O1 Se3 Si2 in C2/m by DFT-r2SCAN (remark: doubtful: it includes the strain energy of another functional's geometry) -> ΔE_f -0.97 eV per atom
(3 1 1)-oriented fluorite-type PtAl2 surface, slab thickness = 14.2 Å by DFT (LDA) -> work function φ 4.58 eV
(0 1 0)-oriented Ca1 Cd2 Cs2 S4 surface in C2/m, slab thickness = 6.3 Å by DFT-r2SCAN (remark: doubtful: the cell's symmetry or starting geometry may have kept it from a lower structure) -> surface energy 0.58 J m-2
Hf2 Ir1 in Fd-3m, Nb substitutional on Hf (NbHf) (6-fold site), 1 of 16 replaced by HISS -> mean density of states in a window of roughly ±0.4 eV centred on E_F 0.592 states/eV per atom
(0 1 0)-oriented S3 Sc2 surface in Fddd, slab thickness = 10.3 Å by DFT-HSE06 -> EA 4.01 eV
LaYAgZn in P4mm, neutral Ag interstitial, 32-atom cell, from the pure elements by PET-OMat-S (machine-learned potential) -> formation energy 1.32 eV
(0 1 0)-oriented ordered Ge0.75Si0.25 surface in Pmm2, 6.5 Å film with H-terminated surfaces by HSE12s -> EA 3.38 eV
MgCo6SbAs3 in P-6m2 by r²SCAN+rVV10 -> mean density of states in a window of roughly ±0.4 eV centred on E_F 0.538 states/eV per atom, spin polarisation near the Fermi level -5.52 %, largest on-site spin moment 1.232 Bohr magnetons
Bi2 F12 Zn1, neutral F vacancy (VF) (site 3 of 6) in a sheet, relative to the pure elements, supercell of 30 atoms by DFT (LDA) (remark: doubtful: it includes the strain energy of another functional's geometry) -> formation energy 1.86 eV
(1 0 0)-oriented Ga1 In1 N1 Sb1 surface in Pmn21, slab thickness = 11.5 Å by DFT-HSE06 -> VBM depth below vacuum 4.90 eV
Re3 S4 Sn1 Te4 in R3m by DFT-r2SCAN -> length of lattice vector a 7.082 Å, c 20.71 Å
NbCo2Al3 in P4/mmm, Cd substituting for Al (8-fold site), 1 in 12 by DFT (LDA) -> mean density of states in a window of roughly ±0.4 eV centred on E_F 0.541 states/eV per atom
As4 Be1 Cd1 Pb1 Sn1 in I-4 by MACE-MPA-0 (machine-learned potential) -> cell volume per atom 26.4 Å^3/atom
lacunar spinel V4GaSe8 in F-43m, Fe substituting for V, 25% Fe by DFT (LDA) -> mean density of states in a window of roughly ±0.4 eV centred on E_F 0.531 states/eV per atom, spin polarisation near the Fermi level -11.57 %, net μ_spin per cell 2.21 Bohr magnetons, largest on-site spin moment 0.608 Bohr magnetons
Ba2 Fe1 O6 Ru1 in Fm-3m, Mn substitutional on Fe (MnFe), 1 of 4 replaced by DFT-PBEsol (remark: not the ground state; doubtful) -> mean density of states in a window of roughly ±0.4 eV centred on E_F 0.550 states/eV per atom, spin polarisation near the Fermi level 42.54 %, net μ_spin per cell 24.28 Bohr magnetons
Fe9 Hf1 W2 in R-3m, neutral W vacancy (VW), relative to the pure elements, supercell of 36 atoms by DFT-PBEsol -> formation energy 3.62 eV